Computed values

* the reaction cyclo[CCHCHCHCHCH]* → cyclo[CCCHCHCHCH]* + H* on Ru(10-11): RPBE//rev-vdW-DF2 (remark: not checked against measurements) reaction energy for separately adsorbed reactants and products -0.21 eV
* a-Si3N4 surface bearing 4.3 NH2 groups and 4.3 NH groups per nm², reaction [C5H7O2]* + HfCp2Cl2 → Cl* + [C5H7O2]Hf(C5H5)2Cl (HfCp2Cl2 = dichlorobis(cyclopentadienyl)hafnium) at a full inhibitor layer of acetylacetone (enol) (bound by Hacac + NH2* → C5H7O2* + NH3; 3.4 per nm²), less one molecule per cell,, 1.16 nm² cell: r2SCAN+rVV10 (remark: not checked against measurements; a spectator ligand has slipped on or left its metal; its edge-sharing tetrahedra may be unusually reactive; one patch of a glass that a learned potential made; the slab has a lower form) ΔE, separated reactants → adsorbed products -0.39 eV
* Mo(CH2CHCH2)(CO)(ads) → Mo(CH2CHCH2)(ads) + CO(ads) on Mo(110): rev-vdW-DF2 (remark: this method puts whole depositions too far uphill) reaction energy for separately adsorbed reactants and products 0.57 eV
* O-covered W(110) (8.0 O atoms per nm² on the terrace), etch step *WO + *O → WO2(g) (the W is an adatom, and takes O from the terrace), 1.13 nm² cell: RPBE//r2SCAN+rVV10 (remark: not checked against measurements) overall reaction energy to the desorbed products 3.85 eV, surface reaction energy before product desorption 0.17 eV, product desorption energy 3.68 eV, reaction energy to the adsorbed product in its lowest form found -0.16 eV, E_des of the product from its lowest-energy adsorbed state found 4.01 eV
* bare Co(0001), reaction Ru(tmm)(CO)3 → Ru(tmm)(CO)2* + CO* (Ru(tmm)(CO)3 = tricarbonyl(trimethylenemethane)ruthenium) at a full inhibitor layer of (dimethylamino)trimethylsilane (bound by SiMe3(NMe2) → SiC5H14N* + ½ H2; 2.0 per nm²), less one molecule per cell,, 1.47 nm² cell: rev-vdW-DF2//r2SCAN+rVV10 (remark: not checked against measurements) ΔE, separated reactants → adsorbed products -3.21 eV
* HfSiO4 (amorphous), reaction Hf-O + HCl → Hf-Cl + H-O of one molecule with one Hf-O bond, at one 1.99 Å bond picked for a low transition state, with the attacked Hf bonded to 5 O, and the leaving O to 1 Si and 1 Hf at an angle of 109° to the bond: r2SCAN+rVV10 (remark: this method missed its lab check on reaction energies; a learned potential made the glass; other bonds change too; the search is unsure in glasses with a metal; the attacked bond doesn't fully break) energy of reaction from the separated gas molecule and glass, negative when energetically favored -0.83 eV
* dissociation of SiHN(C(CH3)(NCH3))(CH3)* into Me-amd* and SiH* on Ni(111), Me-amd: N,N'-dimethylacetamidinate: r2SCAN+rVV10//rev-vdW-DF2 (remark: not checked against measurements) reaction energy for separately adsorbed reactants and products -0.09 eV
* PH2* → PH* + H* on Al/Rh-terminated RhAl(110): rev-vdW-DF2 (remark: not checked against measurements) reaction energy for separately adsorbed reactants and products 0.02 eV
* a-Al2O3 (7.2 OH/nm²), reaction C6H6N* + H2O → aniline + OH* at a full inhibitor layer of aniline (bound by aniline + OH* → C6H6N* + H2O; 4.5 per nm²), 1.11 nm² cell: ωB97M-V//r2SCAN+rVV10 (remark: r2SCAN+rVV10 missed its lab check on layers' densities and losses; one patch of a glass that a learned potential made; the slab has a lower form) ΔE, separated reactants → adsorbed products -0.68 eV, reaction energy to the fully separated products, referenced to the separated reactants 0.00 eV, desorption energy of the gaseous by-product 0.68 eV
* Si(100) 2×1 with both atoms of every dimer bearing one H, etch step (*Ge)(*Si)(*SiH)SiH + H(g) → (*Ge)(*SiH)SiH2 + *Si• (H• breaking the Si-Si back bond; Ge in place of one of the site's Si neighbours), 1.18 nm² cell: r2SCAN+rVV10 (remark: not checked against measurements) product energy with respect to the separated reactants -1.02 eV
* elementary step cyclo[C(C)CHCHCHCH]* + O* -> cyclo[C(C)CCHCHCH]* + OH* on the Ir(111) surface: rev-vdW-DF2 (remark: not checked against measurements) reaction energy for separately adsorbed reactants and products 0.60 eV
* reaction star-C4* → CCC* + C* on Ni/Si-terminated NiSi(111), star-C4: three bare carbon atoms around a fourth: rev-vdW-DF2 (remark: not checked against measurements; the surface itself rearranges) reaction energy for separately adsorbed reactants and products -0.83 eV
* the reaction CH4* → CH3* + H* on Si-terminated hexagonal MoSi2(10-11): RPBE//rev-vdW-DF2 (remark: not checked against measurements) reaction energy for separately adsorbed reactants and products -0.06 eV
* the reaction SiHCl* → SiH* + Cl* on Ru/Si-terminated CsCl-type RuSi(110): RPBE//rev-vdW-DF2 (remark: not checked against measurements) reaction energy for separately adsorbed reactants and products 0.76 eV
* otherwise Cl-passivated Si(001)-2×1 surface, reaction SiH2(g) → SiH2* (addition to dangling bonds; the Si atom bridges the two sites) at the two atoms of one dimer (bare Ge and bare Ge), 2.36 nm² cell: rev-vdW-DF2//r2SCAN+rVV10 (remark: not checked against measurements; a structure isn't fully relaxed) E_rxn (product vs. separated reactants) -3.06 eV
* non-crystalline SiCN hydrogenated to 21 at.% H (cell formula Si46N32C26H28), reaction Si-H + HF → Si-F + H2 of one molecule with one Si-H bond, at one 1.48 Å bond picked for a low product, with the attacked Si bonded to 1 H and 3 N, and the leaving H to 1 Si: PBE0-D3(BJ) on r2SCAN+rVV10 geometries (remark: the same calculation in r2SCAN+rVV10 missed its lab check on reaction energies; the glass is a bond-switching model; this glass's gap and easiest reactions may be those of defects) net reaction energy (zero at infinitely separated molecule and glass, byproduct evolved as free gas, exothermic negative) -1.37 eV